{"formula": "SrGa2Sn", "sg": "Pnma", "xc": "r²SCAN", "unscreened free-carrier plasma energy ħω_p [eV]": 2.75, "lowest principal unscreened plasma frequency [eV]": 1.68, "lowest bulk plasmon energy [eV]": 12.26, "plasmonic quality factor −ε1/ε2 at 633 nm": 0.14, "solar-weighted absorptance of an optically thick sample [%]": 39, "visible light transmittance of a 10 nm film [%]": 20}
{"formula": "trigonal Ca3Pt9B2As", "sg": "No. 164", "xc": "r²SCAN", "unscreened free-carrier plasma energy ħω_p [eV]": 3.46, "lowest principal unscreened plasma frequency [eV]": 3.39, "lowest bulk plasmon energy [eV]": 12.53, "plasmonic quality factor −ε1/ε2 at 633 nm": 0.14, "solar-weighted absorptance of an optically thick sample [%]": 41, "visible light transmittance of a 10 nm film [%]": 22}
{"formula": "tetragonal Ag2AuIn", "sg": "No. 139", "xc": "r²SCAN", "unscreened free-carrier plasma energy ħω_p [eV]": 8.31, "lowest principal unscreened plasma frequency [eV]": 7.39, "plasmonic quality factor −ε1/ε2 at 633 nm": 1.4, "solar-weighted absorptance of an optically thick sample [%]": 17, "visible light transmittance of a 10 nm film [%]": 26, "width of the hyperbolic region [eV]": 0.00}
{"formula": "tetragonal La2MgP2", "sg": "No. 127", "xc": "r²SCAN", "unscreened free-carrier plasma energy ħω_p [eV]": 1.67, "lowest bulk plasmon energy [eV]": 14.45, "solar-weighted absorptance of an optically thick sample [%]": 59, "visible light transmittance of a 10 nm film [%]": 32, "width of the hyperbolic region [eV]": 0.00, "average imaginary part of the interband relative permittivity (800–2500 nm)": 7.3}